First-principles data

Within PBEsol ΔSCF on r²SCAN geometries, a N_B-B_N pair in hexagonal BN (at the measured lattice, charge 0, atom: B with 2 N at 1.41 to 1.45 Å and 1 B at 1.67 Å, 1.6 Å from the defect) (remark: such values missed their lab check, which had only other elements) is found to have a ΔBE(B 1s) vs. defect-free bulk of -1.27 eV. Within r²SCAN ΔSCF on r²SCAN+rVV10 geometries, a B atom (bonded to 3 F, and to O of the surface) of intact adsorbed BF3 on hydroxylated monoclinic HfO2(001) surface (7.6 bridging OH/nm²) (coverage 0.95 per nm²) (remark: not checked against measurements) is found to have a boron 1s core-electron binding energy shift (ΔCEBE) from B bonded to 3 F in gaseous BF3 of -3.63 eV, an initial-state contribution to the B 1s core-level shift relative to B bonded to 3 F in gas-phase BF3 of -1.11 eV and an electronic relaxation part of the boron 1s XPS shift, referenced to B attached to 3 F in BF3 vapour of -2.52 eV.